DFT results

Task: estimate the DFT-r2SCAN result for a hydrogen interstitial adjacent to a hydrogen interstitial in polar orthorhombic HfO₂ in Pca2₁, No. 29 (defect charge -2, C1 point symmetry).
Answer: d_min(H–Hf) at the defect (96-atom host supercell, 1 k-point) 1.898 Å, average distance of 2 Hf neighbors from the defect's H having the longer nearest-Hf distance, 96-site supercell with one k-point 1.967 Å and total spin moment m_spin 0 μ_B